First-principles data

| formula | space group | system | functional | remark | E_form [eV] |
|---|---|---|---|---|---|
| Cu8In3Sn | Cm | neutral In vacancy (next to 12 Cu and 4 In), 36-atom cell, from the pure elements | LDA | doubtful: it includes the strain energy of another functional's geometry | 0.76 |
| AsP₃ | R3 | As_P⁰, 36-atom cell, As-rich | SCAN+rVV10 | doubtful: it includes the strain energy of another functional's geometry | 0.10 |
| Pu₄SeS₃ | Pm-3m | Vac_S⁰, 32-atom cell, from the pure elements | MACE-MPA-0 (machine-learned potential) | - | 5.02 |
| La8Ge5Bi | I-4 | neutral La vacancy (10-fold site), 28-atom cell, from the pure elements | HSE06 | doubtful: it includes the strain energy of another functional's geometry | 2.76 |
| Mg14CuAl | P-6m2 | neutral Al interstitial, 48-atom cell, from the pure elements | MS0 | doubtful: it includes the strain energy of another functional's geometry | 0.44 |
| Nb8RuAl3C4 | Imm2 | neutral Nb vacancy (site 2 of 4), 32-atom cell, from the pure elements | HSE06 | doubtful: it includes the strain energy of another functional's geometry | 4.16 |
| Fe₁₁Ge₅ (iron germanide) | Pm-3m | Fe_Ge⁰ (site 2 of 3), 32-atom cell, Ge-rich | r2SCAN-L | doubtful: it includes the strain energy of another functional's geometry | 0.17 |
| NaIn3 | Pm-3m | neutral O interstitial, 32-atom cell, In-rich | GGA-PBEsol | - | -2.09 |
| Ti₃CAsN | P-3m1 | Vac_C⁰, 48-atom cell, from the pure elements | HSE06 | doubtful: it includes the strain energy of another functional's geometry | 2.58 |
| Ca₂Pt₃NiGe₄ (calcium platinum nickel germanide) | P-4m2 | Ni_Pt⁰ (5-fold site), 30-atom cell, from the pure elements | r²SCAN | - | 0.74 |
| intermetallic Nb₂Mo₃ | R-3m | Vac_Nb⁰, 35-atom cell, Nb-rich | r²SCAN | - | 4.34 |
| Mg5Y6Bi | Immm | neutral Bi-on-Mg antisite (site 1 of 3), 24-atom cell, from the pure elements | GGA-PBEsol | - | -1.42 |
| intermetallic ZrTiSn | P31m | Ti_Zr⁰, 27-atom cell, from the pure elements | optB88-vdW | doubtful: it includes the strain energy of another functional's geometry | 0.64 |
| intermetallic YHfPt₆ | P4/mmm | Vac_Y⁰, 32-atom cell, from the pure elements | AM05 | doubtful: it includes the strain energy of another functional's geometry | 6.22 |
| Y₂GeCl₂ | - | Cl_Ge⁰ in a sheet, 45-atom cell, from the pure elements | LDA | doubtful: it includes the strain energy of another functional's geometry | -1.68 |
| HfZr2N | Immm | neutral N vacancy, 36-atom cell, from the pure elements | HSE06 | doubtful: it includes the strain energy of another functional's geometry | 4.51 |
| intermetallic Ta₃Mo | P-1 | Vac_Mo⁰, 32-atom cell, Ta-rich | r2SCAN+SOC | doubtful: it includes the strain energy of another functional's geometry | 3.55 |
| PtAgBi₂O₆ (platinum silver bismuth oxide) | R3 | Bᵢ⁰, 30-atom cell, from the pure elements | MACE-MPA-0 (machine-learned potential) | - | -2.95 |
| intermetallic ScHfRhZn | F-43m | Hf_Zn⁰, 32-atom cell, from the pure elements | HSE06 | doubtful: it includes the strain energy of another functional's geometry | 2.32 |
| intermetallic WMoRu₄Ir₂ | Amm2 | Vac_Ir⁰, 32-atom cell, from the pure elements | GGA-PBEsol | - | 3.80 |
| intermetallic HfPd₅Cu₂ | C2/m | Vac_Hf⁰, 32-atom cell, from the pure elements | HSE06 | doubtful: it includes the strain energy of another functional's geometry | 5.19 |
| MgHg4SeTe4 | Imm2 | neutral Se-on-Hg antisite (site 1 of 4), 30-atom cell, from the pure elements | r2SCAN+D3(BJ)-ATM | - | 1.47 |
| intermetallic Mg₂IrCu₃ | R-3m | Bᵢ⁰, 24-atom cell, from the pure elements | PET-OMat-S (machine-learned potential) | - | 1.09 |
| Ta4MoSSe9 | R3m | neutral S-on-Se antisite (site 2 of 9), 45-atom cell, from the pure elements | r2SCAN+D3(BJ) | - | -0.55 |